formula	space group	functional	result
Ba2S6TaTi	R-3m, No. 166	r2SCAN meta-GGA	CBM effective mass 0.55 m_0
Ag3InSc4	R-3m, No. 166	r2SCAN meta-GGA	incompressibility 85 GPa
Cs4CeAc3Se8	R-3m	r²SCAN+rVV10	μ_0M_s 0.019 T
Rb2Ag2GeSe4	Fddd	r²SCAN+rVV10	average Bader volume of Rb 28.1 Å³; average Bader volume of Ag 24.9 Å³; average Bader volume of Ge 15.6 Å³; average Bader volume of Se 34.1 Å³
Ag2In9La3	Immm, No. 71	r2SCAN meta-GGA	absorptive part of the interband relative permittivity at 3 eV 16; absorptive part of the interband relative permittivity at 5 eV 6.0
Br3Cl2NSc4	C2/m, No. 12	r2SCAN meta-GGA	mean atomic volume 21.4 A^3/atom
GaSnON	Pca21	HSE06 hybrid DFT	computed lowest direct bandgap 2.70 eV; computed band gap with SOC 2.69 eV; computed SOC-corrected minimum direct gap 2.69 eV
Ca2MnO6Ta	P-1, No. 2	r²SCAN+U	electron DOS effective mass 4.0 m_0; effective density of states in the conduction band at room temperature 2e+20 cm⁻³; energy of the next same-spin conduction band above the lowest conduction band 0.20 eV; effective hole mass 6.4 m_0; valence band DOS mass 8.4 m_0; valence-band effective DOS at room temperature 6.1e+20 cm⁻³
BHf6P2	P-62m, No. 189	r2SCAN meta-GGA	absorptive part of the interband relative permittivity at 0.5 eV 38; absorptive part of the interband relative permittivity at 0.75 eV 30; absorptive part of the interband relative permittivity at 1 eV 23; absorptive part of the interband relative permittivity at 1.25 eV 25; absorptive part of the interband relative permittivity at 1.5 eV 29; absorptive part of the interband relative permittivity at 2 eV 31
Nb2VB6	P6/mmm	r2SCAN meta-GGA	average Bader volume of Nb 11.2 Å³; average Bader volume of V 8.7 Å³; average Bader volume of B 8.1 Å³
TiNb4S8	P63/mmc	HSE06 hybrid DFT	computed E_gap 0.00 eV
AgGa7La2	P-4m2, No. 115	r2SCAN meta-GGA	plasma energy 2.58 eV; Fermi velocity v_F (rms) 5.43 ×10⁵ m/s; interconnect figure of merit ρλ 44.5 ×10⁻¹⁶ Ω m²; minimum unscreened plasma frequency 1.53 eV; largest principal plasma frequency 2.97 eV; ρλ along the most favorable axis 35.3 ×10⁻¹⁶ Ω m²